Calculated properties

gas-phase reaction RuCp2 + HF → RuCpF + CpH by r²SCAN-D4//PBE0-D3(BJ) (remark: not checked against measurements; the saddle lies below the separated products; the barrier from the reactants' complex may be much higher) -> one-step enthalpic barrier at 298 K, measured from the isolated reactants 145.3 kJ/mol
gas-phase silylation reaction Al(N(CH3)2)3 + SiH4 → Al(N(CH3)2)2(SiH3) + HN(CH3)2 by PW6B95-D3(BJ)//ωB97X-D3(BJ) (remark: not checked against measurements) -> enthalpic barrier at 298 K from infinitely separated reactants along the singlet reaction path 99.5 kJ/mol
gas-phase abstraction Ru(EtCp)(dmpd) + CH3 → Ru(cyclo[C(CHCH3)CHCHCHCH])(dmpd) + CH4, dmpd: 2,4-dimethylpentadienyl by PW6B95-D3(BJ)//ωB97X-D3(BJ) (remark: the same calculation in ωB97M-V missed its lab check on activation energies) -> enthalpy of activation at 298 K (doublet pathway, from separated reactants) 26.8 kJ/mol
formation of MoO2(N(CH3)2)F and SiH3F from MoO2F2 and SiH3N(CH3)2 in the gas phase by CCSD(T)//ωB97X-D3(BJ) (remark: not checked against measurements; its basis overbinds saddles with such heavy atoms, so the barrier is probably too low) -> enthalpic barrier at 298 K from infinitely separated reactants along the singlet reaction path -44.0 kJ/mol
gas-phase reaction AlMeCl2 + NH3 → AlCl2(NH2) + CH4 by r²SCAN-D4//PBE0-D3(BJ) (remark: not checked against measurements; the barrier from the reactants' complex may be much higher) -> one-step enthalpic barrier at 298 K, measured from the isolated reactants -6.4 kJ/mol
the gas-phase protolysis TiCl4 + N2H4 → Ti(NH2NH)Cl3 + HCl by r²SCAN-D4//ωB97X-D3(BJ) (remark: the same calculation in ωB97M-V missed its lab check on activation energies; the saddle lies below the separated products) -> enthalpic barrier at 298 K from infinitely separated reactants along the singlet reaction path -3.0 kJ/mol
gas-phase reaction LiEt → LiH + C2H4 by r²SCAN-D4//PBE0-D3(BJ) (remark: not checked against measurements; the saddle lies below the separated products) -> ΔH^‡(298 K), single step 57.5 kJ/mol
vapor-phase HCl addition to MoOCl4 producing Mo(OH)Cl5 by PW6B95-D3(BJ)//ωB97X-D3(BJ) (remark: not checked against measurements) -> enthalpic barrier at 298 K from infinitely separated reactants along the singlet reaction path 102.0 kJ/mol